Task: estimate the r²SCAN ΔSCF on r²SCAN+rVV10 geometries result for an F atom (bonded to Mo; F-Mo 1.84 Å) of intact adsorbed MoF6 on bare monoclinic HfO2(001) (coverage 0.95 per nm²) (remark: its lab check passed, but had no case like this; the surface is metastable, as it has a lower form; partly dissociated, with a bond stretched by over 18%; at best metastable, as a reacted form is lower; a bond of the surface opens; less sure, as electrons probably drifted into a level that the hole pulls down).
Answer: core-level F 1s binding energy (from the vacuum level of the adsorbate-free surface, calibrated to one measured line) 690.58 eV